{"compound": "trigonal Au2 Ca4 Se3", "space_group": "P-3m1, trigonal", "method": "the study of doping limits (r²SCAN, against HSE06's band edges)", "p-type pinning energy relative to the VBM [eV]": 1.00, "CBM energy minus n-type Fermi-level pinning energy [eV]": -1.10}